First-principles data

compound	theory	remark	result
Ta$_{0.37}$Si$_{0.35}$La$_{0.28}$O$_x$N$_y$ glass (N/(N+O) = 0.16)	a learned potential	-	mass density (ρ) 5.788 g/cc; atomic number density 69.38 atoms/nm³; cation coordination number (average) 5.538
amorphous Si53B47 oxynitride with 45% N	r2SCAN	a learned potential made the glass	ε(0) 4.89
Ge$_{21}$S$_{40}$Sb$_{13}$Te$_{26}$ glass	r²SCAN with HSE06's shift	a learned potential made the glass; this method failed a lab check: Tauc gap, between like materials	calculated optical band gap E$_g$ from the Tauc plot 1.10 eV
Ge$_{36}$S$_{27}$Se$_{37}$ glass	r²SCAN+rVV10	a learned potential made the glass	mass density (ρ) 3.680 g/cc; elastic modulus 16.6 GPa; average coordination number Z 2.70; average bond length d$_{avg}$ 2.325 Å; formation energy E$_f$ -0.230 eV/atom
Si$_{0.67}$B$_{0.17}$Al$_{0.16}$O$_{1.835}$ glass	r²SCAN with HSE06's shift	a learned potential made the glass	calculated optical band gap E$_g$ from the Tauc plot 7.31 eV; n at 633 nm 1.476
As$_{10}$Ge$_{40}$Sb$_5$Te$_{45}$ glass	r²SCAN+rVV10	a learned potential made the glass	mass density (ρ) 5.481 g/cc; elastic modulus 29.5 GPa; average coordination number Z 3.00; average bond length d$_{avg}$ 2.675 Å; formation energy E$_f$ 0.0699 eV/atom
P$_{15}$S$_{35}$Te$_{50}$ glass	r²SCAN with HSE06's shift	a learned potential made the glass; this method failed a lab check: Tauc gap, between like materials	calculated optical band gap E$_g$ from the Tauc plot 0.750 eV
Si$_{0.6}$Ca$_{0.31}$Zn$_{0.09}$O$_{1.6}$ glass	r2SCAN	a learned potential made the glass	ε(0) 7.26
amorphous As20Sn8Te42Se30	r2SCAN	a learned potential made the glass	ε(0) 23.7
amorphous Si73B27 oxide	r2SCAN	a learned potential made the glass	ε(0) 3.62
Co$_{16}$Fe$_{24}$Ni$_{44}$P$_{16}$ glass	r2SCAN	a learned potential made the glass	mass density (ρ) 7.944 g/cc; average coordination number Z 11.9; average bond length d$_{avg}$ 2.500 Å; formation energy E$_f$ -0.139 eV/atom
As$_8$S$_{32}$Sb$_{60}$ glass	r²SCAN with HSE06's shift	a learned potential made the glass; this method failed a lab check: Tauc gap, between like materials	calculated optical band gap E$_g$ from the Tauc plot 0.552 eV
C$_{0.77}$Si$_{0.23}$ glass (density 2.525 g/cm³)	r²SCAN+rVV10	a learned potential made the glass	elastic modulus 235 GPa; average bond length d$_{avg}$ 1.692 Å; formation energy E$_f$ 0.533 eV/atom; hydrostatic stress (compression positive) -0.33 GPa
Hf$_{0.53}$Ti$_{0.47}$O$_2$ glass	r²SCAN with HSE06's shift	a learned potential made the glass	calculated optical band gap E$_g$ from the Tauc plot 4.27 eV; n at 633 nm 2.238
Si$_{0.75}$La$_{0.25}$O$_{1.875}$ glass	r2SCAN	a learned potential made the glass	ε(0) 8.17
amorphous Hf92Lu8 oxynitride with 50% N	r²SCAN with HSE06's shift	a learned potential made the glass	calculated optical band gap E$_g$ from the Tauc plot 3.25 eV; n at 633 nm 2.473